α-cristobalite SiO2(101) at a hydroxyl coverage of 4.9 nm⁻² (one OH per silanol Si), reaction O-W(NtBu)2(NMe2)* + H → O-W(NtBu)2(NMeCH2)* + H2 (hydrogen abstraction by a radical; following O-H* + W(NtBu)2(NMe2)2 → O-W(NtBu)2(NMe2)* + HNMe2; the grafted W is bonded to one O of the surface), 1.63 nm² supercell
functional: HSE06-D3(BJ)//r²SCAN+rVV10
remark: not checked against measurements; no other adsorption site was searched
E_ads before reaction (negative = bound): 0.06 eV